With r²SCAN on r²SCAN+rVV10 geometries, we obtain for a Cl atom (bonded to B, and to Ru of the surface) of intact adsorbed BCl3 on Ru(0001) with one hcp-bound O atom per four top-layer Ru atoms (2×2 periodicity) (coverage 0.99 per nm²) (remark: at best metastable, as a reacted form is lower) a Bader charge of Cl (ground state) of -0.59 e, a Bader charge of Cl (with the core hole, counting its charge) of -0.03 e and an adsorbate's gain of Bader electrons with the core hole (which overstates the charge transfer) of 0.59.

With r²SCAN on r²SCAN+rVV10 geometries, we obtain for a Cl atom (in Cl3MoO; bonded to Mo, and to Al and Ru of the surface) of reacted MoOCl4 (split into Cl3MoO (on Al and Ru) and Cl (on Al and Ru)) on clean RuAl(110) slab (coverage 1.00 per nm²) (remark: other products may be lower) a Bader charge of Cl (ground state) of -0.67 e, a Bader charge of Cl (with the core hole, counting its charge) of -0.11 e and an adsorbate's gain of Bader electrons with the core hole (which overstates the charge transfer) of 0.57.

Calculations on a Cl atom (bonded to Si of the surface; Cl-surface Si 2.07 Å) of reacted Cl2 (split into 2 × Cl (on Si)) on Si(100)-(2×1) with the dangling bond of every dimer atom saturated by one Cl (coverage 0.85 per nm²) with r²SCAN on r²SCAN+rVV10 geometries (remark: other products may be lower) yield a Bader charge of Cl (ground state) of -0.73 e, a Bader charge of Cl (with the core hole, counting its charge) of -0.05 e and an adsorbate's gain of Bader electrons with the core hole (which overstates the charge transfer) of 0.30.

With r²SCAN on r²SCAN+rVV10 geometries, we obtain for a Cl atom (in Cl5Ta; bonded to Ta, and to Si of the surface) of reacted TaCl5 (inserted into a surface Si-O bond) on dried a-SiO2 with strained, exposed Si atoms and 1.4 free OH groups per nm² (coverage 0.69 per nm²) (remark: one small patch, and a learned potential made the glass; the surface is metastable, as it has a lower form; other products may be lower) a Bader charge of Cl (ground state) of -0.72 e, a Bader charge of Cl (with the core hole, counting its charge) of 0.00 e and an adsorbate's gain of Bader electrons with the core hole (which overstates the charge transfer) of 0.19.

With r²SCAN on r²SCAN+rVV10 geometries, we obtain for a Cl atom (in ClMoO2; bonded to Mo; accepting an H bond from O) of the adsorbed product of the step O-H* + MoO2Cl2 → O-MoO2Cl* + HCl on amorphous InGaZnO4 bearing 6.9 OH groups per square nanometer (coverage 0.86 per nm²) (remark: one small patch, and a learned potential made the glass; the surface is metastable, as it has a lower form; the product may have lower forms) a Bader charge of Cl (ground state) of -0.56 e, a Bader charge of Cl (with the core hole, counting its charge) of 0.10 e and an adsorbate's gain of Bader electrons with the core hole (which overstates the charge transfer) of 0.24.

Calculations on a Cl atom (bonded to Al, and to Mo of the surface; one of 2 alike) of intact adsorbed AlCl3 on 0.5 ML O(3-fold hollow)/Mo(110)-(2×1) (coverage 0.89 per nm²) with r²SCAN on r²SCAN+rVV10 geometries (remark: at best metastable, as a reacted form is lower) yield a Bader charge of Cl (ground state) of -0.74 e, a Bader charge of Cl (with the core hole, counting its charge) of -0.08 e, an adsorbate's gain of Bader electrons with the core hole (which overstates the charge transfer) of 0.35 and a range of the initial-state Cl 2p3/2 shifts over the like atoms (highest less lowest) of 0.07 eV.

With r²SCAN on r²SCAN+rVV10 geometries, we obtain for a Cl atom (in Cl2HHfO; bonded to Hf; one of 2 alike) of the adsorbed product of the step O-HfCl3* + H2O → O-HfCl2(OH)* + HCl (earlier: HfCl4 binds at O-H and loses Cl as HCl) on amorphous HfO2 bearing 6.7 OH groups per square nanometer (coverage 0.84 per nm²) (remark: one small patch, and a learned potential made the glass; the product may have lower forms) a Bader charge of Cl (ground state) of -0.67 e, a Bader charge of Cl (with the core hole, counting its charge) of 0.09 e, an adsorbate's gain of Bader electrons with the core hole (which overstates the charge transfer) of 0.18 and a range of the initial-state Cl 2p3/2 shifts over the like atoms (highest less lowest) of 0.24 eV.

Calculations on chlorine trapped by the silicon vacancy in titanium disilicide (TiSi2) [Fddd] (Cl next to 5 Ti and 9 Si) with r2SCAN yield a Bader charge of Cl of -0.83 e and a Bader volume of Cl of 16.7 Å³.

With r²SCAN on r²SCAN+rVV10 geometries, we obtain for a Cl atom (bonded to Ti, and to Al of the surface; one of 4 alike) of intact adsorbed TiCl4 on clean NiAl(110) slab (coverage 1.08 per nm²) a Bader charge of Cl (ground state) of -0.72 e, a Bader charge of Cl (with the core hole, counting its charge) of -0.09 e and an adsorbate's gain of Bader electrons with the core hole (which overstates the charge transfer) of 0.55.

With r²SCAN on r²SCAN+rVV10 geometries, we obtain for a Cl atom (bonded to B) of intact adsorbed BCl3 on clean Ir(111) surface (coverage 0.98 per nm²) (remark: at best metastable, as a reacted form is lower) a Bader charge of Cl (ground state) of -0.70 e, a Bader charge of Cl (with the core hole, counting its charge) of -0.02 e and an adsorbate's gain of Bader electrons with the core hole (which overstates the charge transfer) of 0.60.

With r²SCAN on r²SCAN+rVV10 geometries, we obtain for a Cl atom (in Cl3Hf; bonded to Hf, and to Al of the surface; Cl-Hf 2.60 Å, Cl-surface Al 2.24 Å) of the adsorbed product of the step HfCl4 → HfCl3* + Cl* on clean (0001) face of Al2O3 in the alpha phase (coverage 0.73 per nm²) (remark: the product may have lower forms) a Bader charge of Cl (ground state) of -0.73 e, a Bader charge of Cl (with the core hole, counting its charge) of 0.03 e and an adsorbate's gain of Bader electrons with the core hole (which overstates the charge transfer) of 0.21.

With r²SCAN on r²SCAN+rVV10 geometries, we obtain for a Cl atom (in Cl3Hf; bonded to Hf, and to Zr of the surface; accepting an H bond from O) of the adsorbed product of the step O-H* + HfCl4 → O-HfCl3* + HCl on hydroxyl-covered monoclinic ZrO2(-111) with a bridging OH density of 4.5 × 10¹⁴ cm⁻² (coverage 0.75 per nm²) (remark: the product may have lower forms) a Bader charge of Cl (ground state) of -0.68 e, a Bader charge of Cl (with the core hole, counting its charge) of 0.04 e and an adsorbate's gain of Bader electrons with the core hole (which overstates the charge transfer) of 0.24.

Calculations on an extra Cl atom in amorphous Ti42Si8N50 (in one cell, at the highest saddle of the easiest endless path, with nearby atoms Si 2.08, Ti 2.35, Ti 2.67, Ti 2.73 Å away) with r2SCAN (remark: a learned potential made the glass) yield a Bader charge of Cl of -0.85 e, a rough partial volume of Cl of 18.1 Å³ and a largest displacement of a host atom (one of Ti) of 0.99 Å.

Calculations on a Cl atom (bonded to Cu of the surface) of the adsorbed product of the step HfCl4 → HfCl3* + Cl* on bare Cu2O(111) (coverage 0.81 per nm²) with r²SCAN on r²SCAN+rVV10 geometries (remark: another termination may be more stable; the surface is metastable, as it has a lower form; the product may have lower forms; less sure, as electrons probably drifted into a level that the hole pulls down) yield a Bader charge of Cl (with the core hole, counting its charge) of 0.07 e and an adsorbate's gain of Bader electrons with the core hole (which overstates the charge transfer) of 0.29.

With r²SCAN on r²SCAN+rVV10 geometries, we obtain for a Cl atom (bonded to Ti, and to Rh of the surface; one of 2 alike) of intact adsorbed TiCl4 on clean Rh(111) surface (coverage 1.01 per nm²) a Bader charge of Cl (ground state) of -0.56 e, a Bader charge of Cl (with the core hole, counting its charge) of -0.02 e and an adsorbate's gain of Bader electrons with the core hole (which overstates the charge transfer) of 0.62.

Calculations on a Cl atom (bonded to W) of intact adsorbed WOCl4 on bare NiSi(010), in the setting Pnma, whose b is the shortest axis (coverage 0.89 per nm²) with r²SCAN on r²SCAN+rVV10 geometries (remark: the thin slab distorts; the surface is metastable, as it has a lower form; at best metastable, as a reacted form is lower) yield a Bader charge of Cl (ground state) of -0.50 e.

Calculations on a Cl atom (in Cl3Hf; bonded to Hf, and to Y of the surface) of the adsorbed product of the step O-H* + HfCl4 → O-HfCl3* + HCl on surface-hydroxylated bixbyite-structured Y2O3(111) bearing 3.1 bridge-bonded OH per nm² (coverage 0.52 per nm²) with r²SCAN on r²SCAN+rVV10 geometries (remark: the product may have lower forms) yield a Bader charge of Cl (ground state) of -0.75 e, a Bader charge of Cl (with the core hole, counting its charge) of 0.00 e and an adsorbate's gain of Bader electrons with the core hole (which overstates the charge transfer) of 0.19.

With r²SCAN on r²SCAN+rVV10 geometries, we obtain for a Cl atom (in Cl5Si2; bonded to Si; one of 5 alike) of reacted Si2Cl6 (split into Cl5H2NSi2 (with NH2 from the slab, with no bond to the surface) and Cl (on Al)) on AlN(0001), with NH2 on three in four of the top Al atoms and NH3 on the rest (coverage 1.00 per nm²) (remark: the slab has an unscreened polarization field; other products may be lower) a Bader charge of Cl (ground state) of -0.73 e, a Bader charge of Cl (with the core hole, counting its charge) of 0.03 e, an adsorbate's gain of Bader electrons with the core hole (which overstates the charge transfer) of 0.11 and a range of the initial-state Cl 2p3/2 shifts over the like atoms (highest less lowest) of 0.40 eV.

Calculations on a Cl atom (bonded to 2 Zn of the surface) of the adsorbed product of the step MoO2Cl2 → MoO2Cl* + Cl* on unfunctionalized (10-10) face of ZnO in the wurtzite structure (coverage 0.75 per nm²) with r²SCAN on r²SCAN+rVV10 geometries (remark: the product may have lower forms) yield a Bader charge of Cl (ground state) of -0.58 e, a Bader charge of Cl (with the core hole, counting its charge) of 0.07 e and an adsorbate's gain of Bader electrons with the core hole (which overstates the charge transfer) of 0.31.

Calculations on a Cl atom (bonded to Hf, and to Si of the surface; one of 2 alike) of intact adsorbed HfCl4 on adsorbate-free (111) surface of CoSi2 with Si/Co/Si as its top three atomic layers (coverage 0.91 per nm²) with r²SCAN on r²SCAN+rVV10 geometries (remark: at best metastable, as a reacted form is lower) yield a Bader charge of Cl (ground state) of -0.67 e, a Bader charge of Cl (with the core hole, counting its charge) of -0.06 e and an adsorbate's gain of Bader electrons with the core hole (which overstates the charge transfer) of 0.48.

With r²SCAN on r²SCAN+rVV10 geometries, we obtain for a Cl atom (bonded to Al, and to Cu of the surface) of intact adsorbed AlMe2Cl on clean Cu(111) surface (coverage 1.14 per nm²) a Bader charge of Cl (ground state) of -0.73 e, a Bader charge of Cl (with the core hole, counting its charge) of -0.09 e and an adsorbate's gain of Bader electrons with the core hole (which overstates the charge transfer) of 0.52.

With r²SCAN on r²SCAN+rVV10 geometries, we obtain for a Cl atom (in Cl4Ta; bonded to Ta, and to W of the surface; one of 3 alike) of reacted TaCl5 (split into Cl4Ta (on W) and Cl (on W)) on bare W(110) (coverage 0.88 per nm²) (remark: other products may be lower) a Bader charge of Cl (ground state) of -0.61 e, a Bader charge of Cl (with the core hole, counting its charge) of -0.06 e, an adsorbate's gain of Bader electrons with the core hole (which overstates the charge transfer) of 0.69 and a range of the initial-state Cl 2p3/2 shifts over the like atoms (highest less lowest) of 0.27 eV.

With r²SCAN on r²SCAN+rVV10 geometries, we obtain for a Cl atom (in Cl2HSi; bonded to Si; one of 2 alike) of reacted SiHCl3 (split into Cl2HSi (on Ge) and Cl (on Si)) on clean p(2×2)-reconstructed Si0.5Ge0.5(100) surface with asymmetric dimers (coverage 0.82 per nm²) (remark: one random arrangement of the alloy; other products may be lower) a Bader charge of Cl (ground state) of -0.76 e, a Bader charge of Cl (with the core hole, counting its charge) of -0.02 e and an adsorbate's gain of Bader electrons with the core hole (which overstates the charge transfer) of 0.34.